Simulation summary

crystal  symmetry  case  theory  formation energy [eV]
In2Ga2BAs5  Cm  neutral In-on-As antisite (site 1 of 5), 50-atom cell, from the pure elements  GGA-PBEsol  1.3